First-principles data

vacancy on the Si site near the SiO2-on-4H-SiC(1-100) interface, site coordinated to 4 C in the 4H-SiC layer, at a distance of 1.9 Å from interface 1 by TASK (remark: one site in one model; one charge is only metastable; the same calculation in HSE06 missed its lab check) => ε(-3/-4) − E_VBM, 4H-SiC 3.33 eV